Computed values

r2SCAN+D3(BJ) predicts that PdZrHfS6 in P1 ((010) biaxial strain, ε = +1%) has a conduction-band effective mass of 0.44 m₀.
rev-vdW-DF2 predicts that N2Te3O2 in C2/c (remark: doubtful) has a N(E) within ~0.4 eV of EF of 0.179 states/eV per atom.